First-principles data

We ran rev-vdW-DF2 on the OC(O)CC(O)O adsorbate on Pt(111) and found that its nearest-neighbour O_ads–Pt_surf distance is 2.02 Å, its nearest-neighbour C_ads–Pt_surf distance is 2.08 Å, its longest O-C bond length in the adsorbate is 1.33 Å and its longest C–C bond in the adsorbed species is 1.53 Å.